First-principles data

| compound | symmetry | functional | remark | energy of mixing from Rb4OBr2 and Cs4OBr2 in the I4/mmm structure [meV/atom] |
|---|---|---|---|---|
| Cs2Rb2OBr2 | I4/mmm | LDA | doubtful: it includes the strain energy of another functional's geometry | -32.08 |